First-principles data

According to DFT-PBEsol, orthorhombic Sc₂NiRuGa₂ (No. 51) ((1+1) SL) has a N(E) within ~0.4 eV of E_F of 0.794 states/eV per atom, a VRH shear modulus G of 61.10 GPa, an E_Hill of 160.0 GPa, a VRH Poisson's ratio of 0.309, a speed of sound (longitudinal, polycrystalline) of 5.634 km s⁻¹ and a transverse elastic wave velocity in the polycrystal of 2.961 km s⁻¹.

According to r2SCAN+D3(BJ), rhombohedral Nb₃TaTiMo₂ (No. 160) ((1+1) SL) has a formation energy per atom of -0.1 eV/atom.

According to r2SCAN+D3(BJ), monoclinic AlGa (No. 12) ((4+4) SL) has a N(E) within ~0.4 eV of E_F of 0.339 states/eV per atom.

According to M06-SX, cubic Cu₄InSb (No. 216) has a calculated band gap of 0.0 eV.

According to PET-MAD-S 1.6 (machine-learned potential), orthorhombic LaCuHgAu (No. 38) ((1+1) SL) has a K_0 of 73 GPa.

According to DFT-PBEsol, orthorhombic Ag₅Sn (No. 65) has a formation energy per atom of 0.0 eV/atom.

According to WC, rhombohedral BaAg₂Ga (No. 166) has a N(E) within ~0.4 eV of E_F of 0.538 states/eV per atom.

At the PET-OMat-S (machine-learned potential) level, PdPtNi2Ge2 (P21/m) (2 + 2 superlattice) shows a VRH shear modulus G of 37.94 GPa, an E_Hill of 106.0 GPa, a VRH Poisson's ratio of 0.397, a speed of sound (longitudinal, polycrystalline) of 4.435 km s⁻¹, a transverse elastic wave velocity in the polycrystal of 1.836 km s⁻¹ and a θ_D from elastic constants of 257.4 K.

According to DFT-r2SCAN, tetragonal Hf₂Ge (No. 140) has an a-axis lattice constant of 6.595 angstrom, a length of lattice vector c of 5.268 angstrom, a calculated density of 12.46 g cm⁻³, a mean nearest-neighbour (NN) spacing of 2.758 angstrom and an average distance d_avg from Ge to the 10 nearest atoms of 2.783 angstrom. Experimentally, it has a = 6.574, c = 5.361 Å (CuAl2 type).

At the r2SCAN-L level, MnAlB (C2/m) (remark: doubtful: it includes the strain energy of another functional's geometry) shows a formation energy per atom of -0.3 eV/atom.

According to DFT-PBEsol, Cu3In (P63/mmc) has a N(E) within ~0.4 eV of E_F of 0.306 states/eV per atom.

According to DFT-PBEsol, monoclinic AuRhS₂ (No. 13) has an average distance d_avg from Rh to the 6 nearest atoms of 2.353 angstrom.